DFT results

Cr3Al2Ge4 [C2], double counting: fixed, bands: r2scan, kelvin: 600
functional: r²SCAN+DMFT at 600 K with a fixed double counting
resistivity change with the assumed scattering rate scaled by 0.1: 38 %
paramagnetic DMFT electronic thermal conductivity at 600 K: 5.1 W/m-K